Computed values

LDA predicts that BiAsSeTe2 [R-3m] has a V/N of 28 Å3/atom.

N12 gives Rb<sub>2</sub>KTlBr<sub>4</sub> [#10] a V/N of 39 Å3/atom.

r2SCAN predicts that ordered Pd<sub>4</sub>AuAl<sub>0.5</sub>In<sub>0.5</sub> [#2] has a V/N of 16 Å3/atom.

PBEsol gives Mg<sub>2</sub>AgInS<sub>4</sub> [#121] a V/N of 23 Å3/atom.